Calculated properties

| crystal | symmetry | case | theory | remark | result |
|---|---|---|---|---|---|
| beta-silicon nitride | - | Mn on the Si site (MnSi), charge +1, spin 1, about Cs symmetry, nucleus: Si with 4 N at 1.72 to 1.76 Å, 3.09 Å from the atom with the most spin, mean of 2 alike | PBEsol on HSE06 geometries | - | integrated spin magnetization in the atom's Voronoi volume 0.011 electrons |
| purple plague | Fm3̄m, cubic | CaF2 prototype, tensile axis ∥ [111], all other σij = 0 | RPBE | - | true axial stress σt under 15% tensile strain 12.3 GPa; true axial stress σt under 17.5% tensile strain 12.7 GPa; true axial stress σt under 20% tensile strain 13.0 GPa; true axial stress σt under 22.5% tensile strain 13.1 GPa; true axial stress σt under 25% tensile strain 12.8 GPa; true axial stress σt under 27.5% tensile strain 11.8 GPa |
| reduced-density amorphous InGaZnO₄ (ρ = 5.24 g cm⁻³) | - | O atom (bonded to 1 In, 1 Ga and 1 Zn; 3.61 Å from the defect) at an O vacancy holding two H (charge 0; as two H on metals; the missing O was bonded to 2 In and 2 Zn; nearest metals Zn at 2.1 Å, In at 2.2 Å, Zn at 2.6 Å, In at 3.2 Å and Ga at 3.4 Å) | r2SCAN | such values missed their lab check; a learned potential made the glass; includes a lasting rearrangement of the glass | ¹⁷O quadrupole coupling C_Q (eQV_zz/h) 5.20 MHz; η (EFG) 0.58 |
| aluminum nitride | - | O–vacancy defect pair (ON–VAl), charge +1, spin 3/2, about Cs symmetry, nucleus: Al with 4 N at 1.87 to 1.88 Å, 1.88 Å from the atom with the most spin, mean of 2 alike, the higher in isotropic coupling's size of 2 such | r2SCAN on HSE06 geometries | a state with opposed spins is lower; the ground state is unsure; the sign means little, as η is near 1 | ²⁷Al quadrupolar coupling constant -2.68 MHz |